First-principles data

When AlP (P4_2/mnm) is calculated with RPA@r2SCAN, the formation energy from the elements is -0.73 eV/atom. Measurements on AlP (zinc blende, F-43m) find a formation enthalpy of -167 kJ/mol (298 K).

When ordered In0.25Al0.75Sb (I-42m) is calculated with DFT (PBEsol), the formation energy from the elements is -0.10 eV/atom.

When ordered ZnSe0.25Te0.75 (I-42m) is calculated with hybrid DFT (HSE06), the formation energy from the elements is -0.66 eV/atom.

We ran AM05 on Al2CO (R-3m) and found that its formation energy from the elements is -1.20 eV/atom.

We ran DFT (PBEsol) on Sr3MgO (Pm-3m) and found that its formation energy from the elements is -1.10 eV/atom.

When Cd6Te5Se (Cm) is calculated with DFT (r2SCAN), the formation energy from the elements is -0.59 eV/atom.

When SnHfSi2O8 (Cmmm) is calculated with DFT (PBEsol), the formation energy from the elements is -2.54 eV/atom.

We ran SevenNet-l3i5 (machine-learned potential) on KLiTa2O6 (Fm-3m) and found that its formation energy from the elements is -2.61 eV/atom.